crystal & symmetry & functional & remark & result & lab value \\
\hline
LaHIBr & R3m & r2SCAN+rVV10 & - & energy spacing of the two uppermost valence bands 0.06 eV & - \\
Ag-In compound AgIn & C2/m & DFT (r2SCAN) & - & density of states at the Fermi energy 0.29 per eV per atom & - \\
Sm3Fe5O12 & Ia-3d & r2SCAN+U & - & elastic shear modulus 75.6 GPa; modulus of elasticity 197 GPa; Poisson ratio 0.30; calculated density 6.21 g/cm^3; bulk modulus (K) 164 GPa; universal elastic anisotropy (AU) 0.01 & density = 6.23 g/cm³ (garnet, X-ray density) \\
Eu2VO4(SO4) & I-4m2 & DFT (r2SCAN) & - & plasma frequency 0.13 eV; Fermi-surface rms average of vF 0.08 ×10⁵ m/s; λ × ρ0 265 ×10⁻¹⁶ Ω m²; ωp,min 0.09 eV; maximum plasma frequency 0.15 eV; resistivity scaling figure of merit ρλ for the best axis 216 ×10⁻¹⁶ Ω m² & - \\
Ti6Ga5Al & C2/m & DFT (r2SCAN) & - & ε2^inter(3 eV) 14; ε2^inter(5 eV) 14 & - \\
Ca₂SbF & Cmce & hybrid DFT (HSE06) & - & calculated Eg 1.61 eV & - \\
SrCu2O4 & I41/a & r2SCAN shifted to the HSE06 gap & - & ordinary-ray index of refraction at a wavelength of 589 nm 2.59; nc(589 nm) 3.39 & - \\
B₂S₃ & Cc & DFT (r2SCAN) & - & enthalpy of formation -0.42 eV per atom & B2S3 (phase not stated): formation enthalpy = -240.6 kJ/mol, or -0.4987 eV/atom (298 K) \\
SmRhO3 & Pnma & DFT (r2SCAN) & 4f levels left out & calculated minimum vertical gap between the valence and conduction bands 1.01 eV & - \\
K2CoSi3O8 & P1 & r2SCAN+U & - & electron effective mass m* 0.49 mₑ & - \\
Cu4Ag & P4/nmm & DFT (r2SCAN) & - & volume per atom 12.7 Å³ per atom & - \\
Mg-Ir-Cu-Sn compound MgIrCuSn & F-43m & DFT (r2SCAN) & - & real permittivity ε′ at 633 nm 0.60; absorptive part ε2 of the complex permittivity for 633 nm light 7.3 & - \\
double perovskite Sr₂DySbO₆ & - & DFT (r2SCAN) & - & magnitude of CQ(Sb) 10.8 MHz; maximum antimony nuclear quadrupole resonance (NQR) frequency 2.90 MHz & - \\
La6Ge2AsSe3 & C2/m & r2SCAN+rVV10 & - & compression modulus 67 GPa & - \\
LiVO(AsO₄) & Pnma & r2SCAN+U & - & maximum spin moment within an atomic sphere 0.72 μ_B; min E(other magnetic orders) − min E(altermagnetic orders) -3.4 meV per magnetic atom & - \\
Ni-Au-Al compound Ni₃AuAl₂ & P4/mmm & DFT (r2SCAN) & - & spectral width of the hyperbolic regime 0.00 eV; average interband contribution to Im(ε) in the 800–2500 nm range 30 & - \\